Simulation summary

amorphous Ta56Ni26Hf18 / r2SCAN (remark: a learned potential made the glass) / mass per unit volume: 14.53 g/cm3 / average coordination number: 12.5 / average distance between bonded atoms: 2.901 Å / energy of formation from the elements: -0.0305 eV per atom
melt-quenched amorphous Hf₀.₅₅Al₀.₄₅O₀.₇₁N₀.₇₁ / r²SCAN with HSE06's shift (remark: a learned potential made the glass) / calculated Tauc band gap: 3.73 eV / n at 633 nm: 2.247
melt-quenched amorphous HfO₂–TiO₂–Ta₂O₅–ZrO₂ (57.8 mol% HfO₂, 23.5 mol% TiO₂, 7 mol% Ta₂O₅, 11.8 mol% ZrO₂) / r2SCAN (remark: a learned potential made the glass) / static dielectric constant: 20.9
melt-quenched amorphous silicon zirconium oxynitride (Zr/(Si+Zr) = 0.22, N/(N+O) = 0.35) / r²SCAN with HSE06's shift (remark: a learned potential made the glass) / calculated Tauc band gap: 3.86 eV / n at 633 nm: 1.846
a-Fe₆₂Co₁₄Ni₇P₁₇ (at.%) / r2SCAN (remark: a learned potential made the glass) / mass per unit volume: 7.433 g/cm3 / average coordination number: 12.4 / average distance between bonded atoms: 2.548 Å / energy of formation from the elements: -0.0959 eV per atom
melt-quenched amorphous Ge₃₃Se₆₇ (at.%) / r²SCAN with HSE06's shift (remark: a learned potential made the glass) / n at 1550 nm: 2.484
melt-quenched amorphous Si₀.₆₆Al₀.₃₄O₀.₈₆N₀.₆₅ / r2SCAN (remark: a learned potential made the glass) / static dielectric constant: 7.53
melt-quenched amorphous HfO₂–Lu₂O₃–SiO₂ (62.1 mol% HfO₂, 24.2 mol% Lu₂O₃, 13.7 mol% SiO₂) / r2SCAN (remark: a learned potential made the glass) / static dielectric constant: 15.9
amorphous Ta78Nb17Al5 oxide / r²SCAN with HSE06's shift (remark: a learned potential made the glass) / calculated Tauc band gap: 4.47 eV / n at 633 nm: 2.090
melt-quenched amorphous Hf₀.₆₃Al₀.₃₇O₀.₇₃N₀.₇₃ / r²SCAN with HSE06's shift (remark: a learned potential made the glass) / calculated Tauc band gap: 3.47 eV / n at 633 nm: 2.298
amorphous Hf72Si28 oxynitride with 50% N / r2SCAN (remark: a learned potential made the glass) / static dielectric constant: 18.7
a-Fe₈₁Ta₅B₁₄ (at.%) / r2SCAN (remark: a learned potential made the glass) / mass per unit volume: 8.175 g/cm3 / average coordination number: 12.3 / average distance between bonded atoms: 2.536 Å / energy of formation from the elements: 0.0607 eV per atom
amorphous Zn52Ge21W20Si7 oxide / r²SCAN+rVV10 (remark: a learned potential made the glass) / mass per unit volume: 5.371 g/cm3 / modulus of elasticity: 68.5 GPa / avg. CN of cations: 4.45 / average distance between bonded atoms: 1.886 Å / energy of formation from the elements: -1.94 eV per atom
melt-quenched amorphous SiO₂–GeO₂–B₂O₃ (67 mol% SiO₂, 28.3 mol% GeO₂, 4.7 mol% B₂O₃) / r2SCAN (remark: a learned potential made the glass) / static dielectric constant: 4.16
melt-quenched amorphous Sn₁₅Ag₁₀Sb₂₅Se₅₀ (at.%) / r²SCAN with HSE06's shift (remark: a learned potential made the glass; this method failed a lab check: Tauc gap, between like materials) / calculated Tauc band gap: 0.897 eV
amorphous C85Si10H5 at 2.680 g/cm³ / r²SCAN+rVV10 (remark: a learned potential made the glass) / modulus of elasticity: 339 GPa / average coordination number: 3.43 / average distance between bonded atoms: 1.582 Å / energy of formation from the elements: 0.553 eV per atom / calculated pressure: 4.3 GPa
melt-quenched amorphous Ge₂₁As₃₉S₄₀ (at.%) / a learned potential / density (d): 3.544 g/cm3 / number density of atoms: 37.25 atoms/nm³ / average coordination number: 2.805
melt-quenched amorphous SiO₂–P₂O₅ (90.1 mol% SiO₂, 9.9 mol% P₂O₅) / r²SCAN with HSE06's shift (remark: a learned potential made the glass) / calculated Tauc band gap: 7.85 eV / n at 633 nm: 1.483
melt-quenched amorphous GeO₂–PbO–HfO₂ (50 mol% GeO₂, 37 mol% PbO, 13 mol% HfO₂) / r²SCAN with HSE06's shift (remark: a learned potential made the glass) / calculated Tauc band gap: 3.92 eV / n at 633 nm: 1.982
amorphous Si57Al30Y13 oxynitride with 15% N / r2SCAN (remark: a learned potential made the glass) / static dielectric constant: 7.70
amorphous H50Si33N17 at 2.175 g/cm³ / r2SCAN (remark: a learned potential made the glass) / static dielectric constant: 7.64
melt-quenched amorphous Ge₃₀P₁₀Te₁₈Se₄₂ (at.%) / r²SCAN+rVV10 (remark: a learned potential made the glass) / mass per unit volume: 4.562 g/cm3 / modulus of elasticity: 23.4 GPa / average coordination number: 2.71 / average distance between bonded atoms: 2.448 Å / energy of formation from the elements: -0.0786 eV per atom
amorphous Si50Al29Y21 oxide / r2SCAN (remark: a learned potential made the glass) / static dielectric constant: 8.07
amorphous Ti90Te10 oxide / r2SCAN (remark: a learned potential made the glass) / static dielectric constant: 31.3